monoclinic ZrO2, Ta_Zr-V_O, q = -3, 3-fold coordinated O site, host O–Zr bond lengths 2.05–2.16 Å by r2SCAN (remark: such values missed their lab check) → initial-state O 1s binding-energy shift from the perfect crystal (one atom 2.2 Å from the defect's centre) -0.32 eV, initial-state O 1s binding-energy shift from the perfect crystal (one atom 2.3 Å from the defect's centre, the lower in value of 2 sorts there) -0.50 eV, initial-state O 1s binding-energy shift from the perfect crystal (one atom 2.3 Å from the defect's centre, the higher in value of 2 sorts there) -0.31 eV, initial-state O 1s binding-energy shift from the perfect crystal (one atom 2.5 Å from the defect's centre) -0.33 eV, initial-state O 1s binding-energy shift from the perfect crystal (one atom 3.0 Å from the defect's centre) -0.48 eV, initial-state O 1s binding-energy shift from the perfect crystal (one atom 3.2 Å from the defect's centre) -0.38 eV
ordered Hf0.5Zr0.5O2 [Pc], N_O-Ti_Hf, polar orthorhombic, layer-by-layer Hf/Zr ordering on (001), defect charge +3, O site (nearest neighbors: 2 Hf at 2.04–2.13 Å, 1 Zr at 2.17 Å) by r2SCAN (remark: such values missed their lab check) → initial-state O 1s binding-energy shift from the perfect crystal (one atom 1.5 Å from the defect's centre) 2.96 eV, initial-state O 1s binding-energy shift from the perfect crystal (one atom 1.8 Å from the defect's centre) 2.60 eV, initial-state O 1s binding-energy shift from the perfect crystal (one atom 2.2 Å from the defect's centre) 0.89 eV, initial-state O 1s binding-energy shift from the perfect crystal (one atom 2.5 Å from the defect's centre) 0.70 eV, initial-state O 1s binding-energy shift from the perfect crystal (one atom 3.1 Å from the defect's centre, the 3rd highest in value of 3 sorts there) 0.43 eV, initial-state O 1s binding-energy shift from the perfect crystal (one atom 3.1 Å from the defect's centre, the 2nd highest in value of 3 sorts there) 0.63 eV
α-quartz GeO2 [P3121], N on O's site next to P on Ge's site, charge 0 by r2SCAN (remark: such values missed their lab check) → initial-state O 1s binding-energy shift from the perfect crystal (one atom 3.3 Å from the defect's centre, the higher in value of 2 sorts there) 0.04 eV, initial-state Ge 2p binding-energy shift from the perfect crystal (one atom 3.4 Å from the defect's centre) 0.31 eV, initial-state O 1s binding-energy shift from the perfect crystal (one atom 3.5 Å from the defect's centre) 0.12 eV, initial-state Ge 2p binding-energy shift from the perfect crystal (one atom 3.6 Å from the defect's centre) 0.33 eV, initial-state O 1s binding-energy shift from the perfect crystal (mean over 2 atoms 3.6 Å from the defect's centre) -0.31 eV, initial-state O 1s binding-energy shift from the perfect crystal (one atom 3.7 Å from the defect's centre) -0.05 eV
antiferrodistortive SrTiO3, Ag_Ti defect, q = +1 by r2SCAN (remark: such values missed their lab check; metastable, as the same atoms form a lower defect) → initial-state O 1s binding-energy shift from the perfect crystal (mean over 6 atoms 2.0 Å from the defect's centre) 0.68 eV, initial-state O 1s binding-energy shift from the perfect crystal (mean over 2 atoms 4.5 Å from the defect's centre) 0.14 eV
α-quartz SiO2 [P3221], Al on Si's site next to interstitial K, charge 0 by r2SCAN (remark: such values missed their lab check) → initial-state O 1s binding-energy shift from the perfect crystal (one atom 1.5 Å from the defect's centre) -1.03 eV, initial-state O 1s binding-energy shift from the perfect crystal (one atom 1.6 Å from the defect's centre) -0.97 eV, initial-state O 1s binding-energy shift from the perfect crystal (one atom 2.3 Å from the defect's centre) -1.23 eV, initial-state Si 2p binding-energy shift from the perfect crystal (one atom 2.8 Å from the defect's centre, the lower in value of 2 sorts there) -0.44 eV, initial-state Si 2p binding-energy shift from the perfect crystal (one atom 2.8 Å from the defect's centre, the higher in value of 2 sorts there) -0.29 eV, initial-state O 1s binding-energy shift from the perfect crystal (one atom 3.0 Å from the defect's centre, the lower in value of 2 sorts there) -1.36 eV
bixbyite In2O3 [Ia-3], Ge_In-Zn_In, charge state 0, on the In site with 6 O neighbors at 2.18 Å and the In site with 6 O neighbors at 2.13–2.23 Å by r2SCAN (remark: such values missed their lab check) → initial-state O 1s binding-energy shift from the perfect crystal (mean over 2 atoms 3.5 Å from the defect's centre) 0.21 eV, initial-state O 1s binding-energy shift from the perfect crystal (one atom 3.6 Å from the defect's centre) -0.36 eV, initial-state O 1s binding-energy shift from the perfect crystal (one atom 5.6 Å from the defect's centre) 0.16 eV
monoclinic HfO2 [P21/c], Al_Hf-Cu_i, q = -2 by r2SCAN (remark: such values missed their lab check) → initial-state O 1s binding-energy shift from the perfect crystal (one atom 1.5 Å from the defect's centre) -0.37 eV, initial-state O 1s binding-energy shift from the perfect crystal (one atom 1.8 Å from the defect's centre) -0.29 eV, initial-state O 1s binding-energy shift from the perfect crystal (one atom 2.2 Å from the defect's centre) -0.45 eV, initial-state O 1s binding-energy shift from the perfect crystal (one atom 2.3 Å from the defect's centre) -0.53 eV, initial-state O 1s binding-energy shift from the perfect crystal (one atom 3.0 Å from the defect's centre, the lower in value of 2 sorts there) -0.49 eV, initial-state O 1s binding-energy shift from the perfect crystal (one atom 3.0 Å from the defect's centre, the higher in value of 2 sorts there) -0.28 eV
HfSiO4 [I41/amd], La on Hf's site next to Ti on Hf's site, charge -1 by r2SCAN (remark: such values missed their lab check) → initial-state O 1s binding-energy shift from the perfect crystal (one atom 3.4 Å from the defect's centre) -0.91 eV, initial-state O 1s binding-energy shift from the perfect crystal (mean over 2 atoms 3.6 Å from the defect's centre) -0.55 eV, initial-state O 1s binding-energy shift from the perfect crystal (one atom 3.8 Å from the defect's centre) -0.12 eV, initial-state O 1s binding-energy shift from the perfect crystal (one atom 4.1 Å from the defect's centre) -0.75 eV